Calculated properties

ωB97M-V//r2SCAN+rVV10 predicts that the reaction O-H* + RuCpEt(CO)2 → O-Ru(C5H5)(CO)2* + C2H6 (RuCpEt(CO)2 = dicarbonyl(cyclopentadienyl)(ethyl)ruthenium) at a full inhibitor layer of acetic acid (bound by AcOH + OH* → C2H3O2* + H2O; 0.7 per nm²) on methylated a-SiO2 slab modeling SiOCH, bearing 2.8 Si-CH3 groups and 1.4 OH groups per nm² (1.45 nm² cell) (remark: not checked against measurements; one patch of a glass that a learned potential made; the slab may have a lower form) has a transition-state energy relative to the separated reactants of 1.62 eV, an activation barrier relative to the adsorbed state of 2.25 eV, a ΔETS = ETS(with inhibitor) − ETS(without inhibitor), best site on each surface of 0.88 eV, a reaction energy from the separated reactants to the adsorbed products of -0.30 eV and a reaction energy to the fully separated products, referenced to the separated reactants of 0.01 eV.
r2SCAN-D4//PBE0-D3(BJ) predicts that the gas-phase reaction [GaMe2(OEt)]2 → 2 GaMe2(OEt) (remark: not checked against measurements) has a 298 K dissociation enthalpy of 189.6 kJ/mol.